{"compound": "Mg5SeTe4", "space_group": "No. 82", "method": "GGA-PBE", "electron effective mass [electron masses]": 0.17}
{"compound": "magnesium carbonate", "space_group": "No. 62", "method": "GGA-PBE", "electron effective mass [electron masses]": 1.84}